First-principles data

When PdAs2 (C2/c) is calculated with r2SCAN meta-GGA (remark: without LO-TO splitting), the highest Γ-point phonon frequency is 266 cm⁻¹. We ran r2SCAN meta-GGA on ternesite (Ca5Si2O12S) (remark: without LO-TO splitting) and found that its highest Γ-point phonon frequency is 1185 cm⁻¹. When CoRh2O4 (Fd-3m) is calculated with r²SCAN+U (remark: without LO-TO splitting), the highest Γ-point phonon frequency is 614 cm⁻¹. We ran r²SCAN+rVV10 on Cu2As2Se5 (C2/m) (remark: without LO-TO splitting) and found that its highest Γ-point phonon frequency is 282 cm⁻¹. We ran r2SCAN meta-GGA on Mo2N (P63/mmc) (remark: without LO-TO splitting) and found that its highest Γ-point phonon frequency is 564 cm⁻¹. When Nb2SrO6 (P21/c) is calculated with r2SCAN meta-GGA (remark: without LO-TO splitting), the highest Γ-point phonon frequency is 889 cm⁻¹. When Ti4La3BaO12 (P1) is calculated with r²SCAN+U (remark: without LO-TO splitting), the highest Γ-point phonon frequency is 679 cm⁻¹. We ran r2SCAN meta-GGA on ZrAgF5 (Immm) (remark: has imaginary modes; without LO-TO splitting) and found that its highest Γ-point phonon frequency is 601 cm⁻¹.